DFT results

A (001)-cut slab of Au2Ni4Si7 (roughly 8 Å in thickness, outermost Ni sites occupied by Co) was studied in HSE, where its near-Fermi-level density of states (DOS, window half-width ≈ 0.2 eV) equals 0.345 states/eV per atom. L21 Au2ErIn was studied in HSE, where its near-Fermi-level density of states (DOS, window half-width ≈ 0.2 eV) equals 1.900 states/eV per atom, its spin polarization around the Fermi energy equals -80.27 % and its maximum site-projected spin moment equals 2.812 Bohr magnetons. Within r2SCAN+SOC, orthorhombic Cu2Sc2Sn(110) surface in Cmmm, no. 65 (7.9 Å thick layer) is found to have a near-Fermi-level density of states (DOS, window half-width ≈ 0.2 eV) of 0.737 states/eV per atom. The (100) surface of TaNbIn in I4mm (6.9 Å film) was studied in HSE, where its near-Fermi-level density of states (DOS, window half-width ≈ 0.2 eV) equals 0.541 states/eV per atom. Within r²SCAN, tetragonal Mg3Ru(100) surface in I4/mmm, no. 139 (6.1 Å thick layer) (remark: doubtful: the cell's symmetry or starting geometry may have kept it from a lower structure) is found to have a near-Fermi-level density of states (DOS, window half-width ≈ 0.2 eV) of 0.848 states/eV per atom. The (100) surface of HfPtPdCu in I-4m2 (5.9 Å film) was studied in r²SCAN, where its near-Fermi-level density of states (DOS, window half-width ≈ 0.2 eV) equals 0.807 states/eV per atom. monoclinic Cu5Ge(100) surface in C2/m, no. 12 (15.3 Å thick layer) was studied in WC, where its near-Fermi-level density of states (DOS, window half-width ≈ 0.2 eV) equals 0.284 states/eV per atom. Within HSE, monoclinic Al4CoCu5(010) surface in C2/m, no. 12 (7.9 Å thick layer) is found to have a near-Fermi-level density of states (DOS, window half-width ≈ 0.2 eV) of 0.292 states/eV per atom and a maximum site-projected spin moment of 1.991 Bohr magnetons. hexagonal CuSiSm in P63/mmc, no. 194 was studied in r²SCAN, where its near-Fermi-level density of states (DOS, window half-width ≈ 0.2 eV) equals 1.170 states/eV per atom, its spin polarization around the Fermi energy equals 76.48 % and its maximum site-projected spin moment equals 5.476 Bohr magnetons. Within GGA-PBEsol, monoclinic AuFeSb4 in P2/m, no. 10 is found to have a near-Fermi-level density of states (DOS, window half-width ≈ 0.2 eV) of 0.470 states/eV per atom, a polycrystalline shear modulus in the Voigt-Reuss-Hill approximation of 45.39 GPa, a Hill-averaged Young's modulus of 117.8 GPa, a Poisson's ratio ν_H in the Hill approximation of 0.297, a polycrystalline P-wave velocity of 4.151 km s⁻¹ and a S-wave velocity of the polycrystalline material of 2.230 km s⁻¹. Within LDA, a (110) film of K2CuO2 (about 11 Å thick (on the ordered crystal's own axes), with Ni for the outermost Cu) (remark: doubtful: the run may have ended in a false, metastable or unconverged electronic or spin state) is found to have a near-Fermi-level density of states (DOS, window half-width ≈ 0.2 eV) of 0.991 states/eV per atom, a spin polarization around the Fermi energy of -1.89 % and a maximum site-projected spin moment of 1.156 Bohr magnetons. Within GGA-PBEsol, tetragonal AgMgSc4(101) surface in P4/mmm, no. 123 (12.6 Å thick layer) is found to have a near-Fermi-level density of states (DOS, window half-width ≈ 0.2 eV) of 1.748 states/eV per atom. Within r²SCAN, tetragonal Ba2O4Sc(001) surface in I4/mmm, no. 139 (19.8 Å thick layer) is found to have a near-Fermi-level density of states (DOS, window half-width ≈ 0.2 eV) of 1.185 states/eV per atom. Within HSE12s, rhombohedral Hf3N3Zr(11-20) surface in R3m, no. 160 (8.0 Å thick layer) is found to have a near-Fermi-level density of states (DOS, window half-width ≈ 0.2 eV) of 0.357 states/eV per atom. Within GGA-PBEsol, cubic CuPtSb(110) surface in F-43m, no. 216 (8.6 Å thick layer) is found to have a near-Fermi-level density of states (DOS, window half-width ≈ 0.2 eV) of 0.508 states/eV per atom. The (001) surface of Ag5In2Sn2 in P-1 (11.2 Å film) was studied in HSE, where its near-Fermi-level density of states (DOS, window half-width ≈ 0.2 eV) equals 0.291 states/eV per atom.